DFT results

## reaction Si3H8* → SiH3SiHSiH3* + H* on Si-terminated MnP-type RhSi(011) (axes b < a < c) precovered with 8.8 Cl per nm², periodic surface cell of 1.58 square nanometres
r²SCAN+rVV10//rev-vdW-DF2 results
remark: the same calculation in rev-vdW-DF2 missed its lab check on clean surfaces' barriers; the barrier may be far too high, as the path may not begin at the reactant's lowest pose; the layer rearranges into a higher form than its reference, and a lower one may exist; the barrier may be too low, as DFT didn't follow the whole path; the clean surface was searched harder than the layer
ΔΔE_TS (covered − clean, each vs. gas phase): 0.19 eV